Relaxed structures from a DFT study of interstitial Zn at the As core of the 90° Shockley partial in AlAs (F-43m)

They can include metastable forms and reference structures, such as a clean host or a free molecule. Learned potentials proposed many of the starting structures, and made any amorphous part.

The defect in the dipole's cell (Al288As288Zn, charge -1, net moment 1 μB), relaxed in r2SCAN:
577
Lattice="19.6482 -19.728 0.0167 22.0094 19.728 -0.0284 0 0 16.0645" pbc="T T T"
As 20.437 -16.859 0.014
Al 22.73 -16.026 0.019
As 15.682 -13.572 0.01
As 22.63 -13.566 0.012
Al 18.004 -12.744 0.014
As 10.988 -10.288 0.021
As 17.974 -10.277 0.008
As 24.883 -10.258 0.004
Al 20.296 -9.454 0.009
As 20.329 -6.991 0.007
As 27.191 -7.02 0.006
Al 15.71 -6.16 0.001
Al 22.65 -6.16 0.006
Al 29.499 -6.246 0.022
Al 8.61 -6.141 0.018
As 29.514 -3.816 0.019
As 8.521 -3.682 0.022
As 22.771 -3.698 0.002
Al 3.825 -2.869 0.011
Al 18.201 -2.874 0.005
Al 25.1 -2.868 -0.002
As 18.57 -0.431 -0.002
Al 1.138 0.415 0.015
Al 7.937 0.405 0.048
Al 20.892 0.419 0
As 35.478 2.82 -0.013
As 21.189 2.872 0.001
As 14.403 3.023 -0.009
Al 30.632 3.634 0.027
Al 23.526 3.704 0.004
Al 37.801 3.689 -0.014
Al 16.686 3.772 0.003
As 30.642 6.118 0.004
As 16.751 6.211 0.003
As 23.633 6.165 0.001
Al 32.988 6.943 0.001
Al 19.05 7.011 -0.001
Al 25.968 6.973 0.006
As 12.15 9.446 -0.009
As 25.999 9.441 -0.002
As 19.067 9.46 -0.004
Al 14.458 10.23 0.005
Al 21.369 10.287 -0.007
Al 28.326 10.265 0.004
As 14.439 12.666 0.019
As 21.329 12.745 -0.014
As 28.301 12.733 -0.008
Al 23.637 13.565 -0.015
As 23.527 16.023 -0.025
Al 31.79 -2.993 0.097
As 3.473 -0.42 0.079
As 31.747 -0.581 0.229
Al 13.962 0.629 0.258
Al 11.643 0.62 1.359
As 12.253 -3.59 1.86
As 10.964 2.943 1.928
As 16.982 -16.859 2.02
Al 19.29 -16.026 2.025
As 19.175 -13.566 2.02
As 26.069 -13.517 1.996
Al 14.471 -12.791 2.022
Al 21.483 -12.74 2.019
As 14.471 -10.301 2.014
As 21.446 -10.281 2.015
As 28.341 -10.252 1.999
Al 16.805 -9.463 2.018
Al 30.654 -9.474 2.013
Al 9.825 -9.423 2.031
Al 23.751 -9.445 2.016
As 16.849 -6.989 2.021
As 23.772 -6.993 2.015
As 30.649 -7.04 2.024
As 9.84 -6.925 2.021
Al 32.954 -6.253 2.048
Al 19.187 -6.166 2.018
Al 26.08 -6.175 2.014
Al 12.186 -6.079 1.954
As 5.041 -3.678 2.027
As 19.32 -3.702 2.022
As 26.157 -3.723 2.02
Al 35.274 -3.036 2.013
Al 21.665 -2.862 2.015
Al 28.468 -2.928 2.031
Al 14.689 -2.827 1.983
As 35.496 -0.627 1.953
As 28.556 -0.463 2.043
As 22.018 -0.413 2.003
Al 17.529 0.413 2.026
Al 24.391 0.411 1.983
Al 39.375 0.417 1.98
As 4.232 2.869 2.006
As 17.762 2.872 2.006
As 24.69 2.866 2.001
Al 34.199 3.517 2.013
Al 27.069 3.645 2.017
Al 20.068 3.708 2.01
Al 6.488 3.764 1.967
Al 13.227 3.813 1.969
As 34.147 6.036 2
As 27.139 6.127 2.006
As 13.294 6.245 2.003
As 20.175 6.166 2.005
Al 29.485 6.939 2.032
Al 8.713 7.038 1.96
Al 15.602 7.008 2.009
Al 22.489 6.997 2.007
As 15.61 9.449 2.017
As 29.512 9.432 2.011
As 22.522 9.46 2.002
Al 17.91 10.264 2.004
Al 24.841 10.284 2.003
As 17.873 12.713 1.999
As 24.814 12.75 1.997
Al 20.162 13.559 1.994
Al 27.134 13.584 2.001
As 20.05 16.016 1.98
Al 22.34 16.848 1.983
As 22.052 19.305 1.992
As 32.954 -3.817 2.081
Al 7.362 -2.801 2.061
As 15.26 -0.429 2.05
Al 4.668 0.425 2.064
As 31.729 2.776 2.063
Zn 33.22 -0.529 2.203
As 7.046 -0.349 2.189
Al 30.78 0.457 2.182
As 11.792 -0.4 3.664
Al 11.192 -2.775 3.924
Al 9.853 3.81 3.944
As 20.454 -16.854 4.035
Al 22.751 -16.022 4.035
As 15.686 -13.574 4.027
As 22.638 -13.564 4.027
Al 18.007 -12.745 4.026
Al 24.932 -12.726 4.018
As 10.988 -10.302 4.029
As 17.978 -10.282 4.023
As 24.893 -10.275 4.019
Al 20.298 -9.456 4.023
Al 27.194 -9.457 4.011
Al 13.309 -9.426 4.012
As 20.334 -6.996 4.022
As 27.196 -7.018 4.019
As 13.331 -6.931 3.991
Al 22.651 -6.158 4.024
Al 29.501 -6.232 4.026
Al 15.688 -6.14 4.024
Al 8.683 -6.028 4.03
As 29.509 -3.809 4.041
As 15.789 -3.669 4.03
As 22.77 -3.703 4.025
As 8.717 -3.508 4.036
Al 3.809 -2.876 4.026
Al 18.171 -2.863 4.022
Al 25.093 -2.867 4.044
As 3.496 -0.419 4.039
Al 1.168 0.421 4.019
Al 14.076 0.402 4.004
Al 20.892 0.419 4.026
Al 36.075 0.405 4.036
As 35.485 2.821 4.016
As 14.319 2.87 3.958
As 21.196 2.872 4.015
As 7.564 3.014 4.002
Al 16.618 3.699 3.998
Al 23.536 3.701 4.011
Al 37.804 3.691 4
As 16.719 6.155 4.011
As 23.644 6.168 4.009
As 9.857 6.25 3.96
Al 32.985 6.925 4.01
Al 12.153 7.043 4
Al 19.026 6.978 4.01
Al 25.979 6.988 4.007
As 19.054 9.433 4.009
As 12.151 9.475 4.011
As 26.021 9.465 4.005
Al 14.461 10.25 4.024
Al 21.357 10.272 4.008
Al 28.353 10.304 4.011
As 14.445 12.686 4.044
As 21.322 12.731 4.002
As 28.361 12.795 4.002
Al 16.74 13.494 4.031
Al 23.628 13.557 4.002
As 23.516 16.016 3.995
Al 18.929 16.85 4.012
As 36.333 -3.797 4.065
Al 31.779 -2.989 4.076
As 31.77 -0.574 4.137
As 18.55 -0.418 4.07
As 25.382 -0.419 4.051
As 38.397 -0.412 4.059
As 28.201 2.815 4.052
Al 30.612 3.583 4.103
As 30.643 6.082 4.056
Al 27.738 0.355 4.191
Al 8.058 0.619 4.276
Al 10.39 0.637 5.352
As 10.973 2.962 5.93
Al 13.249 3.759 5.949
As 16.985 -16.849 6.049
Al 19.295 -16.019 6.045
As 19.177 -13.56 6.038
As 26.069 -13.514 6.041
Al 14.503 -12.746 6.032
Al 21.487 -12.736 6.035
As 14.483 -10.271 6.018
As 21.449 -10.277 6.032
As 28.342 -10.256 6.018
Al 16.816 -9.454 6.028
Al 30.649 -9.465 6.033
Al 9.824 -9.429 6.034
Al 23.755 -9.44 6.024
As 16.854 -6.989 6.022
As 23.782 -6.988 6.029
As 30.641 -7.032 6.036
As 9.838 -6.93 6.033
Al 19.188 -6.17 6.028
Al 26.094 -6.166 6.029
Al 12.182 -6.09 6.017
As 5.024 -3.705 6.026
As 19.31 -3.712 6.024
As 26.193 -3.722 6.04
As 12.241 -3.596 6.015
Al 21.648 -2.873 6.028
Al 35.147 -2.924 6.024
Al 7.336 -2.823 6.028
Al 28.485 -2.826 6.043
As 34.93 -0.465 5.973
As 21.958 -0.423 6.039
Al 24.273 0.429 6.035
As 4.231 2.876 6.035
As 17.724 2.867 6.016
As 24.661 2.879 6.028
Al 34.272 3.65 6.037
Al 20.052 3.694 6.017
Al 27.03 3.695 6.032
Al 6.494 3.768 6.033
As 34.191 6.127 6.019
As 13.289 6.202 5.994
As 20.165 6.155 6.018
As 27.121 6.164 6.025
Al 8.716 7.031 5.979
Al 15.592 6.994 6.014
Al 22.484 6.986 6.015
Al 29.471 6.959 6.041
As 15.606 9.439 6.029
As 22.517 9.449 6.014
As 29.507 9.446 6.023
Al 17.914 10.239 6.023
Al 24.837 10.271 6.013
As 17.891 12.682 6.028
As 24.808 12.735 6.008
Al 20.174 13.547 6.018
Al 27.127 13.564 6.005
As 20.078 16.004 6.017
Al 22.363 16.848 6.018
As 22.133 19.312 6.036
Al 32.939 -6.238 6.065
As 32.902 -3.802 6.091
Al 14.647 -2.832 6.057
As 29.019 -0.47 6.072
As 6.817 -0.413 6.135
As 14.979 -0.375 6.141
Al 4.529 0.418 6.087
Al 17.375 0.422 6.06
Al 39.464 0.438 6.051
As 31.933 2.783 6.105
Al 32.597 0.38 6.211
As 10.367 -0.388 7.691
Al 10.864 -2.814 7.943
Al 27.725 0.366 7.9
Al 35.996 0.385 7.95
Al 9.879 3.796 7.94
As 15.681 -13.561 8.046
As 22.64 -13.557 8.044
Al 18.005 -12.739 8.046
Al 24.924 -12.689 8.034
As 10.98 -10.292 8.048
As 17.973 -10.275 8.041
As 24.897 -10.244 8.034
Al 13.313 -9.452 8.03
Al 20.296 -9.454 8.039
Al 27.206 -9.439 8.025
As 13.355 -6.974 8.008
As 20.327 -6.993 8.04
As 27.223 -6.994 8.034
Al 15.703 -6.167 8.033
Al 22.647 -6.162 8.036
Al 29.532 -6.197 8.044
Al 8.62 -6.133 8.043
As 29.58 -3.752 8.038
As 36.291 -3.79 8.016
As 8.539 -3.665 8.048
As 15.828 -3.704 8.031
As 22.757 -3.705 8.039
Al 18.189 -2.882 8.036
Al 25.077 -2.863 8.023
As 18.525 -0.434 8.033
As 25.367 -0.414 8.032
As 38.315 -0.435 8.02
Al 20.849 0.422 8.032
As 28.182 2.827 8.025
As 35.487 2.824 8.042
As 7.639 2.891 8.019
As 21.175 2.872 8.031
As 14.345 3.033 8.014
Al 23.515 3.708 8.03
Al 37.804 3.703 8.029
Al 16.668 3.753 8.026
As 30.637 6.075 8.039
As 9.857 6.231 7.985
As 16.734 6.196 8.028
As 23.627 6.17 8.03
Al 32.973 6.937 8.023
Al 12.161 7.009 8.004
Al 19.043 6.994 8.029
Al 25.962 6.983 8.033
As 12.154 9.443 8.011
As 19.065 9.444 8.034
As 25.999 9.45 8.027
Al 14.456 10.245 8.037
Al 21.369 10.274 8.026
Al 28.329 10.27 8.031
As 21.336 12.732 8.026
As 28.309 12.742 8.02
Al 16.724 13.495 8.019
Al 23.644 13.558 8.023
As 23.544 16.016 8.023
Al 18.902 16.829 8.016
As 20.456 -16.853 8.056
Al 22.747 -16.017 8.055
Al 3.841 -2.87 8.053
As 3.511 -0.419 8.132
Al 1.184 0.424 8.093
Al 8.009 0.432 8.087
Al 30.595 3.572 8.068
As 14.427 12.687 8.06
Al 31.89 -3.008 8.171
Al 14.055 0.636 8.191
As 32.422 -0.597 8.596
Al 11.521 0.641 9.57
As 34.709 -0.605 9.785
As 12.243 -3.606 9.905
As 28.726 -0.461 9.949
As 26.068 -13.515 10.027
Al 21.486 -12.735 10.05
As 14.467 -10.292 10.046
As 21.449 -10.277 10.045
As 28.336 -10.266 10.029
Al 30.651 -9.509 10.036
Al 23.755 -9.443 10.045
As 30.638 -7.084 10.036
As 23.78 -6.99 10.042
Al 19.181 -6.17 10.049
Al 26.091 -6.173 10.036
Al 12.182 -6.096 9.989
As 26.172 -3.719 10.029
Al 35.135 -3.025 10.022
Al 14.666 -2.853 10.018
Al 21.641 -2.867 10.044
Al 28.485 -2.92 10.031
Al 17.473 0.422 10.048
Al 24.268 0.434 10.025
Al 39.356 0.424 10.033
As 4.245 2.87 10.041
As 17.738 2.873 10.037
As 24.661 2.88 10.04
As 10.959 2.98 9.97
Al 34.181 3.56 10.032
Al 20.056 3.703 10.041
Al 27.04 3.677 10.034
Al 6.496 3.77 10.007
Al 13.235 3.822 10.036
As 27.125 6.15 10.041
As 34.14 6.065 10.027
As 13.291 6.248 10.035
As 20.168 6.16 10.039
Al 29.478 6.941 10.05
Al 8.712 7.028 9.994
Al 15.603 7.003 10.041
Al 22.483 6.995 10.039
As 15.608 9.444 10.044
As 29.509 9.433 10.037
As 22.523 9.456 10.036
Al 17.908 10.259 10.039
Al 24.843 10.282 10.036
As 17.871 12.71 10.038
As 24.824 12.747 10.032
Al 20.164 13.546 10.03
Al 27.144 13.585 10.033
As 20.055 16.002 10.024
Al 22.343 16.845 10.022
As 22.033 19.301 10.035
As 16.994 -16.849 10.053
Al 19.301 -16.016 10.059
As 19.177 -13.558 10.051
Al 14.467 -12.778 10.051
Al 16.803 -9.461 10.05
Al 9.821 -9.424 10.058
As 16.843 -6.989 10.054
As 9.834 -6.926 10.053
Al 32.929 -6.295 10.114
As 5.059 -3.677 10.063
As 19.302 -3.707 10.056
Al 7.379 -2.798 10.093
As 15.157 -0.423 10.089
As 21.929 -0.414 10.053
Al 4.708 0.431 10.099
As 31.741 2.764 10.12
As 32.88 -3.867 10.207
As 7.094 -0.341 10.213
Al 30.996 0.388 10.332
As 11.804 -0.42 11.781
Al 35.732 0.393 11.928
Al 27.184 -9.484 12.042
Al 13.309 -9.422 12.047
As 27.176 -7.05 12.045
As 13.33 -6.928 12.03
Al 29.493 -6.329 12.044
Al 22.649 -6.164 12.048
As 29.472 -3.918 12.022
As 22.763 -3.706 12.046
Al 25.084 -2.877 12.035
Al 11.181 -2.806 11.975
As 3.498 -0.422 12.047
As 25.358 -0.421 12.03
As 38.135 -0.426 11.965
Al 1.178 0.423 12.03
Al 27.68 0.393 11.95
As 35.455 2.845 12.02
As 14.32 2.881 12.017
As 21.18 2.873 12.05
As 7.562 3.017 12.042
Al 16.623 3.701 12.049
Al 23.518 3.712 12.045
Al 37.795 3.689 12.016
Al 9.851 3.808 12.025
As 9.856 6.245 11.998
As 16.718 6.155 12.047
As 23.636 6.176 12.046
Al 32.982 6.943 12.039
Al 12.153 7.033 12.045
Al 19.026 6.976 12.046
Al 25.972 6.995 12.046
As 19.056 9.429 12.041
As 12.148 9.462 12.043
As 26.02 9.468 12.043
Al 21.36 10.267 12.043
Al 28.353 10.305 12.041
As 21.327 12.725 12.035
As 28.362 12.794 12.037
Al 16.716 13.516 12.047
Al 23.633 13.552 12.034
As 23.525 16.009 12.024
Al 18.88 16.849 12.015
As 20.459 -16.854 12.061
Al 22.753 -16.021 12.066
As 15.675 -13.575 12.053
As 22.633 -13.566 12.058
Al 18 -12.748 12.056
Al 24.927 -12.735 12.052
As 10.985 -10.289 12.061
As 17.974 -10.284 12.053
As 24.882 -10.287 12.05
Al 20.295 -9.46 12.053
As 20.332 -6.999 12.051
Al 15.685 -6.135 12.058
Al 8.683 -6.033 12.068
As 36.271 -3.756 12.06
As 15.778 -3.661 12.068
As 8.713 -3.512 12.078
Al 3.815 -2.878 12.057
Al 18.16 -2.864 12.059
As 18.486 -0.412 12.104
Al 14.079 0.42 12.115
Al 20.835 0.424 12.071
As 28.193 2.83 12.06
Al 30.608 3.618 12.119
As 30.636 6.105 12.08
Al 14.463 10.224 12.061
As 14.442 12.654 12.087
Al 31.692 -3.034 12.202
Al 8.057 0.624 12.321
As 31.165 -0.613 12.626
Al 10.359 0.624 13.452
As 28.885 -0.624 13.812
Al 39.371 0.424 13.947
Al 28.458 -3.043 14.03
As 34.806 -0.473 13.984
Al 24.301 0.434 14.041
As 10.985 2.95 13.989
Al 27.025 3.688 14.049
Al 13.265 3.755 14.034
As 13.288 6.2 14.039
As 34.197 6.155 14.047
Al 8.71 7.021 14.019
Al 17.912 10.246 14.047
As 17.886 12.692 14.035
As 24.807 12.732 14.043
Al 20.168 13.555 14.036
Al 27.125 13.56 14.04
As 20.062 16.015 14.015
Al 22.349 16.853 14.023
As 22.07 19.314 13.997
As 16.971 -16.854 14.051
Al 19.285 -16.027 14.065
As 19.168 -13.567 14.067
As 26.062 -13.521 14.075
Al 14.511 -12.736 14.064
Al 21.478 -12.745 14.067
As 14.489 -10.263 14.052
As 21.439 -10.285 14.064
As 28.333 -10.269 14.052
Al 23.745 -9.455 14.057
Al 30.644 -9.49 14.07
Al 9.826 -9.426 14.072
Al 16.82 -9.449 14.06
As 30.627 -7.061 14.077
As 16.858 -6.983 14.053
As 23.763 -7.003 14.058
As 9.839 -6.929 14.073
Al 32.929 -6.279 14.102
Al 19.193 -6.166 14.058
Al 26.075 -6.206 14.056
Al 12.183 -6.084 14.059
As 26.138 -3.757 14.05
As 32.875 -3.847 14.149
As 5.019 -3.711 14.059
As 19.318 -3.706 14.053
As 12.242 -3.59 14.064
Al 21.658 -2.869 14.056
Al 35.098 -2.935 14.054
Al 7.326 -2.819 14.071
Al 14.649 -2.805 14.101
As 6.769 -0.416 14.143
As 21.977 -0.419 14.054
Al 4.498 0.413 14.103
Al 17.354 0.423 14.123
As 4.221 2.873 14.066
As 17.734 2.868 14.059
As 24.659 2.883 14.053
As 31.939 2.858 14.116
Al 20.053 3.697 14.058
Al 34.275 3.687 14.056
Al 6.485 3.762 14.075
As 20.167 6.158 14.055
As 27.124 6.158 14.056
Al 15.595 6.986 14.057
Al 22.483 6.988 14.055
Al 29.467 6.975 14.069
As 15.611 9.426 14.064
As 22.518 9.45 14.051
As 29.505 9.456 14.055
Al 24.838 10.27 14.051
As 14.974 -0.355 14.237
Al 32.536 0.457 14.315
As 10.223 -0.415 15.724
Al 36.028 0.399 15.917
As 13.362 -6.97 16.044
As 36.306 -3.799 16.01
Al 10.833 -2.799 15.975
As 25.494 -0.42 15.982
As 38.357 -0.415 15.968
Al 27.89 0.396 15.956
As 28.234 2.843 16.03
Al 9.876 3.785 15.998
As 9.852 6.225 16.02
Al 12.155 7.01 16.048
Al 16.73 13.49 16.035
Al 18.905 16.846 16.019
Al 24.915 -12.701 16.07
Al 27.191 -9.459 16.06
Al 13.32 -9.447 16.066
As 15.841 -3.7 16.061
As 7.63 2.88 16.051
